{"formula": "H-saturated Ge(100)-(2×1) dimer surface, one H per dimer atom", "case": "reaction Ge-H* + Ta(NMe2)5 → Ge-NMe2* + TaH(NMe2)4 (ligand's swap with surface hydrogen), 1.28 nm² cell", "xc": "HSE06-D3(BJ)//r2SCAN+rVV10", "remark": "not checked against measurements", "adsorption energy before reaction (negative if bound) [eV]": -1.01, "reaction energy (from the separated reactants to the separated products) [eV]": 0.37, "reaction energy (from the separated reactants to the adsorbed products, before desorption) [eV]": -0.51, "desorption energy of the gaseous product [eV]": 0.87}
{"formula": "hydroxylated α-cristobalite SiO2(101) (4.9 OH/nm², single silanols)", "case": "etch step (*O)SiF(CH3)2 + HF(g) → *OH + SiF2(CH3)2(g) (HF breaking the last Si-O back bond), 1.63 nm² cell", "xc": "HSE06-D3(BJ)//r2SCAN+rVV10 with a ωB97M-V cluster correction", "remark": "not checked against measurements", "adsorption energy before reaction (negative if bound) [eV]": -0.64, "reaction energy (from the separated reactants to the separated products) [eV]": 0.03, "reaction energy (from the separated reactants to the adsorbed products, before desorption) [eV]": -0.47, "desorption energy of the gaseous product [eV]": 0.51}